When ordered InSe0.25S0.75 (space group Cm) is calculated with r2SCAN+D3(BJ), the lowest optical phonon frequency at Γ (imaginary shown as negative) is 45.81 cm^-1. When the Hf-Os-Ir-Al compound HfOsIrAl (space group F-43m) is calculated with PET-OMAD-S (machine-learned potential), the lowest optical phonon frequency at Γ (imaginary shown as negative) is 171.3 cm^-1. We ran SevenNet-0 (machine-learned potential) on titanium digermanide (space group I4/mmm) and found that its lowest optical phonon frequency at Γ (imaginary shown as negative) is 80.99 cm^-1. We ran DFT (r2SCAN) on BaB2HfO6 (space group R-3) (uniaxial strain ε = +1% along [11-20]) and found that its lowest optical phonon frequency at Γ (imaginary shown as negative) is 76.19 cm^-1.